When a (110)-oriented surface of WFe2Al (Fm-3m, no. 225) (6.2 Å thin film) is calculated with DFT (PBE) (remark: not the ground state), the average nearest-neighbor distance ⟨d_NN⟩ is 2.469 Å, the slab thickness between the outermost nuclei is 4.518 Å and the minimum interatomic distance is 2.436 Å.
We ran DFT (PBE) on SnGe9 (Cm, no. 8) and found that its DOS near E_F (about ±0.4 eV) is 0.057 states/eV per atom.
We ran DFT (PBEsol) on a (010)-oriented surface of V2HfTa2C5 (Immm, no. 71) (6.6 Å thin film) and found that its electron work function is 3.62 eV.
When an antimony-for-silicon substitution (next to 1 Co and 3 Ni) in Co2NiSi6 (P-3m1, no. 164) (substitution level 1/24) is calculated with DFT (r2SCAN), the ΔE_sub is 1.87 eV.
When In2GaAlO6 (R-3, no. 148) is calculated with DFT (PBE) (remark: doubtful: it includes the strain energy of another functional's geometry), the formation energy per atom is -1.85 eV per atom.
When SnSiO4 (C2221, no. 20) is calculated with DFT (PBE), the formation energy per atom is -2.05 eV per atom.
When a freestanding sheet of BiSb3Se2Te4 (Cm, no. 8) (thickness 1 layer) is calculated with PBE+D3(BJ) (remark: doubtful), the harmonic average of the effective mass of holes over crystal directions is 0.235 m0.
When a chlorine-for-carbon substitution (site 2 of 3) in Zr2W2C3 (R3m, no. 160) (substitution level 1/12) is calculated with vdW-DF-C09 (remark: doubtful: it includes the strain energy of another functional's geometry), the ΔE_sub is 1.62 eV.